Relaxed structures from a DFT study of these cases:
- atomic C on the Si/Ti-terminated C54-TiSi2(131) surface; axes a < b < c, 1.4 C atoms/nm²
- subsurface interstitial C under the Si/Ti-terminated C54-TiSi2(131) surface; axes a < b < c, 1.4 C atoms/nm²
- inward diffusion of C at the Si/Ti-terminated C54-TiSi2(131) surface; axes a < b < c, 1.4 C atoms/nm²
- outward diffusion of C at the Si/Ti-terminated C54-TiSi2(131) surface; axes a < b < c, 1.4 C atoms/nm²
- the transition state for diffusion of C into the Si/Ti-terminated C54-TiSi2(131) surface; axes a < b < c, 1.4 C atoms/nm²

They can include metastable forms, forms that only their symmetry keeps from distorting, and reference structures, such as a clean host or a free molecule. Many lattices were held, and may come from another functional. Learned potentials proposed many of the starting structures, and made any amorphous part.

A slab (1 C, 40 Si and 20 Ti atoms), relaxed in rev-vdW-DF2 with the first 18 atoms held:
61
Lattice="8.3057 0 0 -4.139 8.8658 0 0 0 23.3" pbc="T T F"
Si -1.577 3.965 5.5
Si 1.216 3.954 5.54
Ti 3.972 3.96 5.52
Ti -2.25 8.393 5.52
Si 0.507 8.398 5.5
Si 3.299 8.387 5.54
Si 0.493 1.588 6.075
Si 3.285 1.577 6.115
Ti 6.042 1.582 6.095
Ti -0.18 6.015 6.095
Si 2.576 6.021 6.075
Si 5.368 6.01 6.115
Ti -0.194 3.316 7.821
Si 2.562 3.321 7.801
Si 5.355 3.31 7.841
Si -0.868 7.743 7.841
Ti 1.889 7.749 7.821
Si 4.646 7.754 7.801
Si 4.611 0.955 8.327
Si -1.612 5.391 8.325
Ti 1.866 0.94 8.366
Si 7.425 0.931 8.381
Si 1.197 5.365 8.38
Ti 3.946 5.374 8.365
Si 1.183 2.663 10.132
Ti 3.947 2.675 10.101
Si 6.71 2.665 10.085
Ti -2.275 7.105 10.112
Si 0.486 7.095 10.093
Si 3.278 7.09 10.147
Si 0.471 0.304 10.669
Si 3.269 0.29 10.688
Ti 6.017 0.288 10.686
Ti -0.214 4.723 10.703
Si 2.546 4.739 10.66
Si 5.339 4.728 10.691
Ti -0.221 2.025 12.438
Si 2.553 2.031 12.353
Si 5.37 2.012 12.445
Ti 1.852 6.441 12.44
Si -0.881 6.452 12.443
Si 4.621 6.485 12.374
Si 0.474 8.512 12.933
Si -1.648 4.119 12.965
Ti 3.931 4.071 12.96
Ti -2.248 8.527 12.989
Si 3.295 8.488 12.993
Si 1.188 4.044 13.053
Ti 3.953 1.413 14.628
Si 6.598 1.423 14.675
Si 1.204 1.478 14.663
Si 3.143 5.654 14.682
Ti -2.466 5.945 14.696
Si 0.374 5.829 14.775
Ti -0.281 3.459 15.242
Si 5.308 3.512 15.208
Ti 1.991 7.823 15.226
Si -0.755 7.903 15.299
Si 2.543 3.393 15.378
C 3.958 7.017 15.54
Si -3.074 8.277 15.802

A slab (1 C, 40 Si and 20 Ti atoms), relaxed in rev-vdW-DF2 with the first 18 atoms held:
61
Lattice="8.3057 0 0 -4.139 8.8658 0 0 0 23.3" pbc="T T F"
Si -1.577 3.965 5.5
Si 1.216 3.954 5.54
Ti 3.972 3.96 5.52
Ti -2.25 8.393 5.52
Si 0.507 8.398 5.5
Si 3.299 8.387 5.54
Si 0.493 1.588 6.075
Si 3.285 1.577 6.115
Ti 6.042 1.582 6.095
Ti -0.18 6.015 6.095
Si 2.576 6.021 6.075
Si 5.368 6.01 6.115
Ti -0.194 3.316 7.821
Si 2.562 3.321 7.801
Si 5.355 3.31 7.841
Si -0.868 7.743 7.841
Ti 1.889 7.749 7.821
Si 4.646 7.754 7.801
Si 4.612 0.958 8.333
Si -1.613 5.39 8.316
Ti 1.865 0.941 8.365
Si 7.42 0.932 8.381
Si 1.199 5.364 8.378
Ti 3.95 5.373 8.362
Si 1.194 2.661 10.135
Ti 3.941 2.671 10.119
Si 6.708 2.654 10.09
Ti -2.269 7.103 10.104
Si 0.488 7.102 10.09
Si 3.271 7.099 10.127
Si 0.475 0.305 10.656
Si 3.261 0.29 10.704
Ti 6.01 0.29 10.713
Ti -0.206 4.722 10.675
Si 2.559 4.747 10.662
Si 5.352 4.72 10.673
Si 4.654 6.475 12.326
Ti -0.235 2.004 12.419
Si 2.532 2.034 12.388
Si 5.335 2.026 12.447
Si -0.863 6.442 12.433
Ti 1.862 6.481 12.424
Si -1.618 4.064 12.937
Si 1.176 4.057 12.926
Ti 3.958 4.107 13.008
Ti -2.277 8.5 12.991
Si 3.264 8.494 13.024
Si 0.429 8.558 12.995
Ti -2.238 5.818 14.634
Si 3.427 6.062 14.593
Si 0.923 1.132 14.737
Si 0.4 5.85 14.678
Si 6.577 1.401 14.75
Ti 3.686 1.541 14.783
Si 2.424 3.942 15.109
Ti -0.117 3.369 15.229
Si -0.85 7.925 15.236
Si 5.426 3.477 15.272
Ti 1.828 7.893 15.254
Si -3.557 7.778 15.58
C 1.852 2.355 15.711

A slab (1 C, 40 Si and 20 Ti atoms), relaxed in rev-vdW-DF2 with the first 18 atoms held:
61
Lattice="8.3057 0 0 -4.139 8.8658 0 0 0 23.3" pbc="T T F"
Si -1.577 3.965 5.5
Si 1.216 3.954 5.54
Ti 3.972 3.96 5.52
Ti -2.25 8.393 5.52
Si 0.507 8.398 5.5
Si 3.299 8.387 5.54
Si 0.493 1.588 6.075
Si 3.285 1.577 6.115
Ti 6.042 1.582 6.095
Ti -0.18 6.015 6.095
Si 2.576 6.021 6.075
Si 5.368 6.01 6.115
Ti -0.194 3.316 7.821
Si 2.562 3.321 7.801
Si 5.355 3.31 7.841
Si -0.868 7.743 7.841
Ti 1.889 7.749 7.821
Si 4.646 7.754 7.801
Si 4.609 0.957 8.324
Si -1.614 5.388 8.321
Ti 1.866 0.94 8.366
Si 7.42 0.932 8.38
Si 1.201 5.363 8.383
Ti 3.946 5.374 8.367
Si 1.188 2.658 10.136
Ti 3.95 2.674 10.107
Si 6.707 2.667 10.089
Ti -2.271 7.102 10.104
Si 0.483 7.098 10.092
Si 3.262 7.094 10.135
Si 0.465 0.295 10.664
Si 3.258 0.292 10.691
Ti 6.003 0.295 10.677
Ti -0.21 4.726 10.686
Si 2.544 4.739 10.672
Si 5.335 4.732 10.677
Ti -0.205 2.033 12.411
Si 2.534 2.04 12.37
Si 5.341 2.025 12.421
Si 4.624 6.475 12.37
Si -0.88 6.452 12.45
Ti 1.861 6.463 12.452
Si 0.457 8.538 12.916
Si -1.623 4.076 12.952
Ti 3.93 4.107 12.988
Ti -2.294 8.529 12.987
Si 3.3 8.5 13.023
Si 1.212 4.06 13.081
Si 6.636 1.46 14.556
Ti -2.325 5.819 14.629
Si 1.183 1.429 14.686
Si 0.358 5.843 14.671
Si 3.283 5.839 14.74
Ti 3.957 1.336 14.768
Si 4.569 7.943 15.246
Ti -0.266 3.444 15.254
Si 2.501 3.52 15.273
Si 5.286 3.508 15.276
Ti 1.769 7.964 15.321
Si -1.097 7.803 15.399
C 0.18 8.821 16.155

A slab (1 C, 40 Si and 20 Ti atoms), relaxed in rev-vdW-DF2 with the first 18 atoms held:
61
Lattice="8.3057 0 0 -4.139 8.8658 0 0 0 23.3" pbc="T T F"
Si -1.577 3.965 5.5
Si 1.216 3.954 5.54
Ti 3.972 3.96 5.52
Ti -2.25 8.393 5.52
Si 0.507 8.398 5.5
Si 3.299 8.387 5.54
Si 0.493 1.588 6.075
Si 3.285 1.577 6.115
Ti 6.042 1.582 6.095
Ti -0.18 6.015 6.095
Si 2.576 6.021 6.075
Si 5.368 6.01 6.115
Ti -0.194 3.316 7.821
Si 2.562 3.321 7.801
Si 5.355 3.31 7.841
Si -0.868 7.743 7.841
Ti 1.889 7.749 7.821
Si 4.646 7.754 7.801
Si 4.609 0.954 8.329
Si -1.613 5.387 8.326
Ti 1.868 0.945 8.368
Si 7.422 0.932 8.381
Si 1.203 5.364 8.388
Ti 3.95 5.372 8.372
Si 1.194 2.662 10.148
Ti 3.949 2.667 10.107
Si 6.709 2.667 10.104
Ti -2.273 7.102 10.098
Si 0.471 7.106 10.076
Si 3.279 7.104 10.123
Si 0.474 0.314 10.644
Si 3.254 0.297 10.706
Ti 6.005 0.306 10.681
Ti -0.216 4.722 10.693
Si 2.557 4.726 10.68
Si 5.332 4.73 10.687
Ti -0.216 2.02 12.44
Si 2.55 2.08 12.42
Ti 1.854 6.452 12.386
Si 4.68 6.494 12.356
Si 5.313 2.021 12.488
Si -0.884 6.424 12.468
Si 3.334 8.502 12.947
Si -1.643 4.065 12.951
Ti -2.269 8.524 12.959
Si 0.455 8.475 12.955
Si 1.14 4.053 13.127
Ti 3.845 4.237 13.157
C 2.91 5.977 14.066
Si 6.593 1.306 14.617
Si 1.247 1.346 14.739
Ti 3.965 1.316 14.696
Ti -2.293 5.779 14.665
Si 0.3 5.748 14.867
Ti 1.982 7.609 15.06
Si -3.632 7.917 15.214
Ti -0.318 3.376 15.253
Si 5.273 3.448 15.304
Si -0.925 7.861 15.283
Si 2.479 3.332 15.413
Si 3.588 5.56 15.747

A slab (1 C, 40 Si and 20 Ti atoms), relaxed in rev-vdW-DF2 with the first 18 atoms held:
61
Lattice="8.3057 0 0 -4.139 8.8658 0 0 0 23.3" pbc="T T F"
Si -1.577 3.965 5.5
Si 1.216 3.954 5.54
Ti 3.972 3.96 5.52
Ti -2.25 8.393 5.52
Si 0.507 8.398 5.5
Si 3.299 8.387 5.54
Si 0.493 1.588 6.075
Si 3.285 1.577 6.115
Ti 6.042 1.582 6.095
Ti -0.18 6.015 6.095
Si 2.576 6.021 6.075
Si 5.368 6.01 6.115
Ti -0.194 3.316 7.821
Si 2.562 3.321 7.801
Si 5.355 3.31 7.841
Si -0.868 7.743 7.841
Ti 1.889 7.749 7.821
Si 4.646 7.754 7.801
Si 4.614 0.956 8.324
Si -1.624 5.395 8.321
Ti 1.873 0.936 8.366
Si 7.42 0.932 8.38
Si 1.201 5.366 8.381
Ti 3.945 5.377 8.375
Si 1.177 2.662 10.089
Ti 3.943 2.675 10.095
Si 6.686 2.671 10.078
Ti -2.262 7.099 10.129
Si 0.506 7.105 10.109
Si 3.271 7.108 10.149
Ti -0.238 4.739 10.646
Si 2.569 4.764 10.64
Si 0.48 0.289 10.672
Si 3.279 0.292 10.69
Ti 6.018 0.308 10.704
Si 5.33 4.73 10.706
Ti -0.258 1.969 12.395
Si 2.588 1.997 12.391
Si 5.328 2.051 12.447
Si 4.63 6.46 12.43
Si -0.822 6.429 12.486
Si 1.143 3.916 12.624
Ti 1.897 6.402 12.57
Si -1.658 4.101 12.927
Ti -2.259 8.499 12.949
Si 0.486 8.536 12.997
Ti 3.837 4.142 13.107
Si 3.298 8.476 13.09
C 1.626 4.666 14.24
Si 1.32 1.428 14.689
Ti 3.998 1.487 14.659
Si 6.67 1.525 14.692
Ti -2.228 5.889 14.694
Si 0.404 6.118 14.793
Ti -0.115 3.579 15.035
Si 3.301 5.953 15.026
Si 5.416 3.547 15.275
Si -3.633 8.046 15.28
Ti 1.873 8.065 15.353
Si -1.084 8.151 15.4
Si 2.521 3.465 15.548

A slab (1 C, 40 Si and 20 Ti atoms), relaxed in rev-vdW-DF2 with the first 18 atoms held:
61
Lattice="8.3057 0 0 -4.139 8.8658 0 0 0 23.3" pbc="T T F"
Si -1.577 3.965 5.5
Si 1.216 3.954 5.54
Ti 3.972 3.96 5.52
Ti -2.25 8.393 5.52
Si 0.507 8.398 5.5
Si 3.299 8.387 5.54
Si 0.493 1.588 6.075
Si 3.285 1.577 6.115
Ti 6.042 1.582 6.095
Ti -0.18 6.015 6.095
Si 2.576 6.021 6.075
Si 5.368 6.01 6.115
Ti -0.194 3.316 7.821
Si 2.562 3.321 7.801
Si 5.355 3.31 7.841
Si -0.868 7.743 7.841
Ti 1.889 7.749 7.821
Si 4.646 7.754 7.801
Si 4.603 0.958 8.318
Si -1.617 5.391 8.312
Ti 1.867 0.938 8.37
Si 7.426 0.927 8.375
Si 1.211 5.36 8.381
Ti 3.946 5.374 8.374
Si 1.201 2.649 10.141
Ti 3.944 2.677 10.114
Si 6.707 2.667 10.076
Ti -2.277 7.115 10.096
Si 0.481 7.097 10.083
Si 3.267 7.102 10.139
Si 0.474 0.302 10.679
Si 3.269 0.284 10.7
Ti 6.003 0.296 10.697
Ti -0.192 4.694 10.651
Si 5.322 4.737 10.671
Si 2.529 4.754 10.688
Si -1.057 6.304 12.249
Ti -0.203 2.023 12.437
Si 2.542 2.052 12.397
Si 5.386 2.145 12.405
Si 4.599 6.493 12.389
Ti 1.82 6.484 12.499
Si 0.51 8.743 12.867
Si -1.577 4.071 13.005
Ti 3.914 4.131 12.975
Ti -2.203 8.501 13.039
Si 1.192 4.059 13.094
Si 3.317 8.511 13.056
C -0.275 7.163 13.757
Si 6.566 1.47 14.618
Ti -2.216 5.915 14.599
Si 1.263 1.435 14.732
Ti 3.971 1.51 14.687
Si 3.349 5.858 14.786
Si 0.488 5.775 14.984
Ti 1.764 7.896 15.092
Si 4.561 7.943 15.238
Ti -0.288 3.428 15.274
Si 2.515 3.563 15.312
Si 5.253 3.64 15.272
Si -0.941 7.982 15.481

A slab (1 C, 40 Si and 20 Ti atoms), relaxed in rev-vdW-DF2 with the first 18 atoms held:
61
Lattice="8.3057 0 0 -4.139 8.8658 0 0 0 23.3" pbc="T T F"
Si -1.577 3.965 5.5
Si 1.216 3.954 5.54
Ti 3.972 3.96 5.52
Ti -2.25 8.393 5.52
Si 0.507 8.398 5.5
Si 3.299 8.387 5.54
Si 0.493 1.588 6.075
Si 3.285 1.577 6.115
Ti 6.042 1.582 6.095
Ti -0.18 6.015 6.095
Si 2.576 6.021 6.075
Si 5.368 6.01 6.115
Ti -0.194 3.316 7.821
Si 2.562 3.321 7.801
Si 5.355 3.31 7.841
Si -0.868 7.743 7.841
Ti 1.889 7.749 7.821
Si 4.646 7.754 7.801
Si 4.6 0.963 8.324
Si 1.246 5.315 8.293
Si -1.627 5.393 8.317
Ti 1.865 0.934 8.368
Si 7.418 0.928 8.374
Ti 3.949 5.377 8.367
Si 0.521 6.972 9.982
Si 6.686 2.642 10.083
Si 1.183 2.663 10.11
Ti 3.967 2.744 10.095
Si 3.279 7.118 10.123
Ti -2.209 7.153 10.139
Ti -0.215 4.657 10.645
Si 0.418 0.324 10.68
Ti 5.938 0.28 10.72
Si 3.084 0.559 10.67
Si 2.531 4.767 10.659
Si 5.352 4.777 10.692
C -0.192 7.976 11.607
Ti -0.2 2.084 12.438
Si 2.552 2.148 12.448
Si 5.298 2.111 12.414
Si -0.904 6.312 12.415
Ti 1.817 6.564 12.367
Si 4.612 6.553 12.359
Ti -2.228 8.588 12.928
Si -1.672 4.046 12.984
Si 1.213 4.146 13.046
Ti 3.93 4.194 12.979
Si 3.309 8.569 13.064
Si 0.624 8.749 13.153
Ti -2.267 5.929 14.587
Si 0.363 5.999 14.599
Si 1.249 1.465 14.722
Ti 3.926 1.535 14.713
Si 6.617 1.514 14.75
Si 3.312 5.937 14.697
Ti -0.241 3.54 15.208
Si 2.481 3.614 15.262
Si 5.28 3.631 15.283
Si -3.678 8.001 15.26
Si -0.963 8.048 15.283
Ti 1.851 7.95 15.265

A slab (1 C, 40 Si and 20 Ti atoms), relaxed in rev-vdW-DF2 with the first 18 atoms held:
61
Lattice="8.3057 0 0 -4.139 8.8658 0 0 0 23.3" pbc="T T F"
Si -1.577 3.965 5.5
Si 1.216 3.954 5.54
Ti 3.972 3.96 5.52
Ti -2.25 8.393 5.52
Si 0.507 8.398 5.5
Si 3.299 8.387 5.54
Si 0.493 1.588 6.075
Si 3.285 1.577 6.115
Ti 6.042 1.582 6.095
Ti -0.18 6.015 6.095
Si 2.576 6.021 6.075
Si 5.368 6.01 6.115
Ti -0.194 3.316 7.821
Si 2.562 3.321 7.801
Si 5.355 3.31 7.841
Si -0.868 7.743 7.841
Ti 1.889 7.749 7.821
Si 4.646 7.754 7.801
Si 4.611 0.945 8.306
Si 7.426 0.93 8.334
Si -1.618 5.401 8.313
Ti 1.863 0.933 8.364
Si 1.203 5.371 8.406
Ti 3.952 5.384 8.456
Si 3.255 7.364 10.027
Si 1.126 2.611 10.112
Ti 3.949 2.608 10.085
Si 6.775 2.615 10.053
Ti -2.345 7.093 10.133
Si 0.473 7.128 10.092
Si 2.471 4.62 10.618
Si 5.419 4.593 10.634
Si 3.227 0.282 10.699
Ti 5.968 0.347 10.715
Ti -0.216 4.754 10.684
Si 0.485 0.355 10.763
C 3.972 5.919 11.055
Si 2.548 2.121 12.384
Ti 1.938 6.519 12.411
Ti -0.217 2.13 12.468
Si 5.32 2.071 12.478
Si -0.864 6.507 12.455
Si 4.611 6.696 12.701
Si -1.672 4.17 12.915
Ti 3.917 4.229 12.85
Si 1.204 4.149 13.047
Ti -2.266 8.638 13.024
Si 0.462 8.553 12.966
Si 3.234 8.634 13.084
Ti 3.927 1.447 14.652
Si 6.547 1.521 14.716
Ti -2.256 5.889 14.659
Si 0.384 5.938 14.689
Si 1.194 1.479 14.762
Si 3.33 5.868 14.819
Ti -0.292 3.52 15.217
Si 2.542 3.562 15.207
Si 5.152 3.629 15.241
Ti 1.814 7.945 15.255
Si -3.697 7.968 15.318
Si -0.937 7.997 15.297

A slab (1 C, 40 Si and 20 Ti atoms), relaxed in rev-vdW-DF2 with the first 18 atoms held:
61
Lattice="8.3057 0 0 -4.139 8.8658 0 0 0 23.3" pbc="T T F"
Si -1.577 3.965 5.5
Si 1.216 3.954 5.54
Ti 3.972 3.96 5.52
Ti -2.25 8.393 5.52
Si 0.507 8.398 5.5
Si 3.299 8.387 5.54
Si 0.493 1.588 6.075
Si 3.285 1.577 6.115
Ti 6.042 1.582 6.095
Ti -0.18 6.015 6.095
Si 2.576 6.021 6.075
Si 5.368 6.01 6.115
Ti -0.194 3.316 7.821
Si 2.562 3.321 7.801
Si 5.355 3.31 7.841
Si -0.868 7.743 7.841
Ti 1.889 7.749 7.821
Si 4.646 7.754 7.801
Si -1.594 5.415 8.242
Si 7.431 0.914 8.342
Si 4.597 0.967 8.344
Ti 1.863 0.934 8.376
Si 1.205 5.36 8.398
Ti 3.946 5.368 8.401
Si 6.817 2.588 10.04
Ti -2.304 7.098 10.12
Si 0.451 7.105 10.105
Si 1.188 2.641 10.159
Ti 3.97 2.698 10.204
Si 3.239 7.082 10.162
Si 5.517 4.698 10.424
Si 0.424 0.288 10.682
Si 3.215 0.309 10.734
Ti 5.983 0.276 10.695
Ti -0.203 4.716 10.677
Si 2.467 4.749 10.685
C 5.05 3.654 11.885
Ti -0.29 2.007 12.445
Si 2.402 2.031 12.449
Si -0.997 6.416 12.443
Si 4.522 6.467 12.406
Si 5.25 1.873 12.531
Ti 1.801 6.44 12.486
Si -1.681 4.124 12.942
Si 0.306 8.437 12.999
Ti -2.389 8.528 12.98
Si 1.07 4.066 13.128
Si 3.219 8.472 13.091
Ti 3.725 4.09 13.262
Si 1.11 1.389 14.75
Ti 3.821 1.404 14.681
Si 6.488 1.452 14.69
Ti -2.419 5.831 14.697
Si 0.224 5.89 14.754
Si 3.139 5.926 14.908
Ti -0.412 3.463 15.267
Ti 1.663 7.92 15.26
Si -1.118 7.958 15.325
Si 4.524 7.952 15.291
Si 2.277 3.435 15.44
Si 5.219 3.488 15.395

A slab (1 C, 40 Si and 20 Ti atoms), relaxed in rev-vdW-DF2 with the first 18 atoms held:
61
Lattice="8.3057 0 0 -4.139 8.8658 0 0 0 23.3" pbc="T T F"
Si -1.577 3.965 5.5
Si 1.216 3.954 5.54
Ti 3.972 3.96 5.52
Ti -2.25 8.393 5.52
Si 0.507 8.398 5.5
Si 3.299 8.387 5.54
Si 0.493 1.588 6.075
Si 3.285 1.577 6.115
Ti 6.042 1.582 6.095
Ti -0.18 6.015 6.095
Si 2.576 6.021 6.075
Si 5.368 6.01 6.115
Ti -0.194 3.316 7.821
Si 2.562 3.321 7.801
Si 5.355 3.31 7.841
Si -0.868 7.743 7.841
Ti 1.889 7.749 7.821
Si 4.646 7.754 7.801
Si 4.609 0.954 8.315
Si -1.614 5.389 8.325
Ti 1.864 0.94 8.37
Si 7.425 0.931 8.387
Si 1.202 5.362 8.386
Ti 3.947 5.373 8.368
Si 1.186 2.659 10.137
Ti 3.952 2.668 10.094
Si 6.708 2.66 10.107
Ti -2.28 7.106 10.112
Si 0.486 7.092 10.094
Si 3.261 7.093 10.147
Si 0.434 0.308 10.669
Si 3.255 0.297 10.671
Ti 5.997 0.292 10.659
Ti -0.212 4.723 10.669
Si 2.547 4.727 10.674
Si 5.337 4.721 10.687
Si 2.586 2.011 12.398
Si 4.621 6.436 12.386
Ti -0.195 2.007 12.498
Si -0.865 6.422 12.466
Ti 1.878 6.45 12.456
Si 5.454 1.948 12.565
Si -1.659 4.103 12.862
Ti -2.316 8.507 12.924
Si 0.405 8.486 12.86
Si 1.224 4.052 13.025
Ti 3.962 4.056 12.974
Si 3.269 8.535 13.114
C 6.627 1.248 14.155
Ti 4.076 1.358 14.657
Ti -2.273 5.793 14.677
Si 0.369 5.791 14.696
Si 3.319 5.825 14.742
Si 1.347 1.337 14.812
Ti -0.409 3.239 15.055
Ti 1.808 7.998 15.141
Si 2.569 3.465 15.236
Si -1.016 7.964 15.225
Si -3.689 7.908 15.293
Si 5.084 3.602 15.518
Si 6.399 1.493 16.053

A slab (1 C, 40 Si and 20 Ti atoms), relaxed in rev-vdW-DF2 with the first 18 atoms held:
61
Lattice="8.3057 0 0 -4.139 8.8658 0 0 0 23.3" pbc="T T F"
Si -1.577 3.965 5.5
Si 1.216 3.954 5.54
Ti 3.972 3.96 5.52
Ti -2.25 8.393 5.52
Si 0.507 8.398 5.5
Si 3.299 8.387 5.54
Si 0.493 1.588 6.075
Si 3.285 1.577 6.115
Ti 6.042 1.582 6.095
Ti -0.18 6.015 6.095
Si 2.576 6.021 6.075
Si 5.368 6.01 6.115
Ti -0.194 3.316 7.821
Si 2.562 3.321 7.801
Si 5.355 3.31 7.841
Si -0.868 7.743 7.841
Ti 1.889 7.749 7.821
Si 4.646 7.754 7.801
Si 4.609 0.955 8.324
Si -1.615 5.386 8.33
Ti 1.864 0.941 8.355
Si 7.421 0.936 8.378
Si 1.201 5.362 8.383
Ti 3.949 5.372 8.368
Si 1.192 2.667 10.12
Ti 3.95 2.681 10.103
Si 6.697 2.681 10.078
Ti -2.273 7.095 10.117
Si 0.487 7.096 10.098
Si 3.266 7.09 10.136
Si 0.47 0.295 10.647
Si 3.26 0.299 10.683
Ti 6.014 0.302 10.692
Ti -0.207 4.718 10.72
Si 2.555 4.738 10.689
Si 5.34 4.723 10.722
Ti -0.189 2.049 12.357
Si 5.345 2.02 12.423
Si 2.542 2.058 12.357
Ti 1.837 6.46 12.438
Si 4.59 6.479 12.396
Si -0.888 6.417 12.511
Si 0.401 8.534 12.895
Si -1.647 4.031 12.999
Ti -2.299 8.524 12.954
Si 3.281 8.515 12.995
Si 1.199 4.076 13.083
Ti 3.932 4.095 13.052
Si 1.182 1.414 14.653
Ti 3.948 1.367 14.676
Ti -2.332 5.789 14.719
Si 3.172 5.885 14.743
Si 0.36 5.876 14.758
Ti -0.34 3.334 15.214
Si 4.522 7.954 15.182
Ti 1.788 8.211 15.157
C 6.027 1.542 15.279
Si 5.345 3.361 15.34
Si 2.507 3.465 15.268
Si -0.989 7.924 15.3
Si 7.54 1.059 16.377

A slab (1 C, 40 Si and 20 Ti atoms), relaxed in rev-vdW-DF2 with the first 18 atoms held:
61
Lattice="8.3057 0 0 -4.139 8.8658 0 0 0 23.3" pbc="T T F"
Si -1.577 3.965 5.5
Si 1.216 3.954 5.54
Ti 3.972 3.96 5.52
Ti -2.25 8.393 5.52
Si 0.507 8.398 5.5
Si 3.299 8.387 5.54
Si 0.493 1.588 6.075
Si 3.285 1.577 6.115
Ti 6.042 1.582 6.095
Ti -0.18 6.015 6.095
Si 2.576 6.021 6.075
Si 5.368 6.01 6.115
Ti -0.194 3.316 7.821
Si 2.562 3.321 7.801
Si 5.355 3.31 7.841
Si -0.868 7.743 7.841
Ti 1.889 7.749 7.821
Si 4.646 7.754 7.801
Si 4.603 0.958 8.317
Si -1.616 5.385 8.335
Ti 1.862 0.943 8.351
Si 7.423 0.933 8.373
Si 1.199 5.362 8.384
Ti 3.95 5.373 8.37
Si 1.199 2.669 10.135
Ti 3.96 2.672 10.108
Si 6.712 2.676 10.087
Ti -2.275 7.092 10.121
Si 0.475 7.096 10.091
Si 3.26 7.086 10.13
Si 0.469 0.304 10.621
Ti 5.996 0.301 10.646
Si 3.251 0.295 10.681
Ti -0.209 4.726 10.719
Si 2.562 4.729 10.696
Si 5.342 4.722 10.722
Ti -0.161 2.022 12.404
Si 5.329 2.022 12.399
Si 2.558 2.055 12.352
Ti 1.821 6.461 12.416
Si 4.612 6.453 12.407
Si -0.899 6.433 12.493
Si 3.222 8.483 12.833
Ti -2.332 8.527 12.938
Si 0.425 8.54 12.916
Si -1.623 4.022 13.007
Si 1.24 4.063 13.115
Ti 3.943 4.093 13.086
Si 7.425 1.061 14.718
Ti 3.977 1.379 14.702
Ti -2.33 5.796 14.697
Si 3.213 5.962 14.687
Si 1.44 1.451 14.766
Si 0.363 5.88 14.753
Ti -0.241 3.417 15.24
Si -1.023 7.947 15.223
Ti 1.716 8.116 15.223
Si -3.674 7.896 15.327
Si 5.359 3.397 15.424
Si 2.525 3.561 15.37
C 5.866 1.569 15.565

A slab (1 C, 40 Si and 20 Ti atoms), relaxed in rev-vdW-DF2 with the first 18 atoms held:
61
Lattice="8.3057 0 0 -4.139 8.8658 0 0 0 23.3" pbc="T T F"
Si -1.577 3.965 5.5
Si 1.216 3.954 5.54
Ti 3.972 3.96 5.52
Ti -2.25 8.393 5.52
Si 0.507 8.398 5.5
Si 3.299 8.387 5.54
Si 0.493 1.588 6.075
Si 3.285 1.577 6.115
Ti 6.042 1.582 6.095
Ti -0.18 6.015 6.095
Si 2.576 6.021 6.075
Si 5.368 6.01 6.115
Ti -0.194 3.316 7.821
Si 2.562 3.321 7.801
Si 5.355 3.31 7.841
Si -0.868 7.743 7.841
Ti 1.889 7.749 7.821
Si 4.646 7.754 7.801
Si 4.609 0.962 8.335
Si -1.611 5.387 8.299
Ti 3.941 5.374 8.34
Ti 1.867 0.937 8.391
Si 7.422 0.929 8.388
Si 1.201 5.359 8.385
Si 3.211 7.126 10.036
Ti 3.965 2.668 10.135
Si 6.731 2.654 10.125
Ti -2.284 7.123 10.065
Si 0.483 7.104 10.071
Si 1.214 2.661 10.161
Si 5.371 4.722 10.564
Si 0.462 0.32 10.716
Si 3.261 0.301 10.717
Ti 6.007 0.298 10.743
Ti -0.183 4.714 10.707
Si 2.571 4.738 10.68
Si 4.477 6.553 12.087
Si -0.839 6.48 12.327
Si 2.587 2.026 12.441
Ti -0.189 2.049 12.503
Si 5.364 2.05 12.521
Ti 1.895 6.449 12.493
Ti 4.016 4.202 13.048
Si 0.468 8.491 13.043
Si -1.607 4.14 13.101
Si 1.269 4.057 13.098
Ti -2.294 8.436 13.06
Si 3.358 8.47 13.199
C -2.559 5.886 13.298
Ti 3.967 1.38 14.708
Si 6.591 1.446 14.707
Si 1.267 1.371 14.802
Si 0.447 5.87 14.769
Si 3.264 5.838 14.895
Ti -2.194 5.777 15.192
Ti -0.221 3.433 15.262
Si 2.58 3.465 15.281
Ti 1.834 7.91 15.326
Si 4.593 7.944 15.417
Si -0.909 7.978 15.406
Si 5.249 3.426 15.488

A slab (1 C, 40 Si and 20 Ti atoms), relaxed in rev-vdW-DF2 with the first 18 atoms held:
61
Lattice="8.3057 0 0 -4.139 8.8658 0 0 0 23.3" pbc="T T F"
Si -1.577 3.965 5.5
Si 1.216 3.954 5.54
Ti 3.972 3.96 5.52
Ti -2.25 8.393 5.52
Si 0.507 8.398 5.5
Si 3.299 8.387 5.54
Si 0.493 1.588 6.075
Si 3.285 1.577 6.115
Ti 6.042 1.582 6.095
Ti -0.18 6.015 6.095
Si 2.576 6.021 6.075
Si 5.368 6.01 6.115
Ti -0.194 3.316 7.821
Si 2.562 3.321 7.801
Si 5.355 3.31 7.841
Si -0.868 7.743 7.841
Ti 1.889 7.749 7.821
Si 4.646 7.754 7.801
Si 4.606 0.955 8.321
Si -1.621 5.382 8.339
Ti 1.866 0.939 8.376
Si 7.432 0.925 8.365
Si 1.196 5.364 8.378
Ti 3.941 5.376 8.355
Si 6.706 2.646 10.043
Si 1.192 2.676 10.139
Ti 3.968 2.687 10.111
Ti -2.281 7.12 10.1
Si 0.472 7.077 10.092
Si 3.263 7.09 10.107
Si 0.462 0.324 10.675
Si 3.261 0.299 10.689
Ti 6.025 0.263 10.669
Si 2.556 4.743 10.678
Ti -0.251 4.702 10.757
Si 5.417 4.698 10.787
Si 5.221 1.912 12.323
Si 4.577 6.574 12.326
Si 2.559 2.073 12.392
Ti -0.192 2.059 12.454
C -1.817 4.674 12.478
Si -0.858 6.447 12.473
Ti 1.872 6.465 12.457
Ti -2.266 8.544 12.946
Ti 4.008 4.137 12.975
Si 0.489 8.543 12.992
Si 1.228 4.069 13.11
Si 3.269 8.551 13.062
Si 6.356 3.347 13.846
Ti -2.252 5.821 14.502
Ti 4.095 1.478 14.692
Si 0.344 5.872 14.655
Si 3.414 5.9 14.747
Si 1.403 1.366 14.763
Si 6.938 1.264 15.03
Si 2.495 3.554 15.245
Ti 1.815 7.853 15.236
Si -3.582 7.936 15.302
Si -0.952 8.01 15.27
Ti -0.035 3.417 15.428
Si 4.879 3.864 15.706
